First-principles data

PBEsol on r2SCAN+rVV10 geometries predicts that an unsupported (101) nanosheet comprising 8 cationic layers of orthorhombic Pca21-HfO2 (polar along c, peroxide formed by adding 1 O to each face of the 36 Å² cell) (remark: not checked against measurements) has a parent-crystal ΔE vs. bulk monoclinic (P21/c) of 60.0 meV per cation. one-shot HSE06 on r2SCAN+rVV10 orbitals and geometries predicts that an unsupported (111) nanosheet comprising 5 cationic layers of orthorhombic Pca21-ZrO2 (polar axis [001], H2O-covered surfaces (4 H2O/46 Å² each)) (remark: not checked against measurements) has a parent-crystal ΔE vs. bulk monoclinic (P21/c) of 62.4 meV per cation. LDA on r2SCAN+rVV10 geometries predicts that an unsupported (001) nanosheet comprising 2 cationic layers of orthorhombic Pca21-Hf0.5Zr0.5O2 (polar c axis, alternating Hf and Zr planes, 2 O per 26 Å² cell on each surface replaced by 2 F apiece, surfaces labeled by the as-cut polarization) (remark: not checked against measurements) has a parent-crystal ΔE vs. bulk monoclinic (P21/c) of 43.9 meV per cation.